Calculated properties

BaSrHf2O6 (barium strontium hafnium oxide) (P4/mmm), uniaxial [001] strain of -1% / CHGNet 0.3.0+D3(BJ) (machine-learned potential) / mean atomic volume 14 A^3/atom
Hf3NbO8 (hafnium niobium oxide) (Cmmm) / PBE / mean atomic volume 11 A^3/atom
Ir2PtRuSi4 (Pm) / SevenNet-l3i5 (machine-learned potential) / bulk modulus 197 GPa
ScIn2N3 (scandium indium nitride) (P3m1) / PBEsol / lowest zone-center optical phonon frequency (negative if imaginary) 70.29 cm⁻¹
WSTe (R3m) / PBEsol / calculated smallest valence-to-conduction band gap at the same k-point 1.377 eV
indium sulfide (In2S3) (Cc) / HSE06@PBE / calculated E_g 1.9 eV; vs experiment: In2S3 (I41/amd): band gap 2.1 eV
Ta4Co6AgCu (Cm) / PET-OMat-S (machine-learned potential) / E_form 0.0 eV/atom
half-Heusler BiCoZr, uniaxial [110] strain of +0.75% / PBEsol (remark: without LO-TO splitting) / highest Γ-point phonon frequency 223 cm⁻¹